At the G0W0 with the Bethe-Salpeter equation (from r²SCAN) level, Al$_{3}$BaLiN$_{4}$ in P4$_{2}$/m (remark: estimated for the indirect exciton, with the direct one at 3.85 eV) shows a calculated optical bandgap at the G0W0/BSE level of 3.70 eV.

According to DFT-r2SCAN, AlIr$_{5}$Ta$_{4}$ in P2/m has a V/N of 15.5 Å³/atom.

At the r²SCAN+rVV10 level, Ti6ZnSb in Pm-3 shows a bulk modulus B$_{0}$ of 115 GPa.

At the DFT-r2SCAN level, the (001) surface of AsS$_{3}$Sc$_{3}$ in P4$_{1}$ shows a surface energy σ of 0.63 J m-2.

According to DFT-r2SCAN, C$_{2}$Nb$_{4}$Si in Cmcm has a bulk modulus B$_{0}$ of 239 GPa.

According to DFT-r2SCAN, monoclinic double perovskite HfLa$_{2}$MgO$_{6}$ has a net magnetization of 0.00 Bohr magnetons per atom.

At the a learned potential, on slabs that it relaxed and DFT didn't level, Tl2TeO6 in P42/mnm (face: (0 0 1)) shows an area-weighted surface energy of the Wulff shape (MLIP-relaxed slabs, no DFT relaxation) of 1.09 J m-2, an area fraction of the dominant facet family in the Wulff shape (MLIP-relaxed slabs, no DFT relaxation) of 58 %, a flatness of the Wulff polyhedron based on surface slabs relaxed only with a machine-learned force field of 1, an elongation of the Wulff polyhedron based on surface slabs relaxed by a machine-learned force field instead of DFT of 1.31, a sphericity Ψ of the Wulff construction from slabs optimized with a machine-learned interatomic potential and not with DFT of 0.93 and a Wulff area fraction of {001} from slabs relaxed with a machine-learned potential and not with DFT of 2 %.

According to r²SCAN+U, O$_{4}$SiV$_{2}$ in Pnma (remark: the magnetic order is undecided) has a net magnetization of 0.00 Bohr magnetons per atom.

At the the study of a defect (r²SCAN, along one configuration coordinate) level, substitutional arsenic on the selenium site (As$_{\mathrm{Se}}$) in Al$_{2}$Se$_{5}$Zn$_{2}$ in P2$_{1}$ shows a FWHM of the defect emission band at 300 K of 0.37 eV and a Huang-Rhys factor of the defect of 17.4.

At the DFT-r2SCAN level, C$_{12}$Hf$_{23}$MgN$_{12}$ in Pm shows a rigidity modulus of 196 GPa and a modulus of elasticity in tension of 469 GPa.

At the DFT-r2SCAN level, CNV$_{6}$ in C2/c shows a bulk modulus B$_{0}$ of 236 GPa.

According to BEEF-vdW, Ga$_{4}$PdRh$_{2}$ in P4/mmm has a mass per unit volume of 8.71 g/cm³ and an electronic density of states at the Fermi level N(E$_{F}$) of 0.59 per eV per atom.